DFT results

(001)-oriented Co₅Se₈ surface [F4̄3m, #216], 4.8 Å thick layer | r²SCAN | surface energy γ 0.40 J m⁻²
CaPb2Te3 [Immm] | r²SCAN | formation energy per atom -0.97 eV per atom
(100)-oriented YBO₂Se surface [Cmc2₁, #36], 11.2 Å thick layer | TASK | calculated E_g^dir 4.164 eV
(100)-oriented orthorhombic LiInS₂ surface, 10.3 Å thick layer | r²SCAN+D3(BJ)-ATM | surface energy γ 0.67 J m⁻²
(100)-oriented TaCo₂Al₅ surface [I4/mmm, #139], 7.8 Å thick layer | GGA-PBEsol | work function φ 4.64 eV
MgPt₃O₈ [R3̄m, #166], ultrathin sheet, thickness of 2 layers | HSE06+D3(BJ) (remark: doubtful) | work function φ 8.11 eV
In₇GaP₃As₅ [P1, #1], neutral missing As atom (VAs) (site 3 of 5), relative to the pure elements, supercell of 32 atoms | HSE (remark: doubtful: it includes the strain energy of another functional's geometry) | energy of formation 2.95 eV
(010)-oriented double perovskite Ca₂FeOsO₆ surface, 5.5 Å thick layer | r²SCAN | avg. NN distance r_NN 1.957 Å | height difference between the highest and lowest nuclei in the film 4.826 Å | separation of the closest pair of atoms 1.796 Å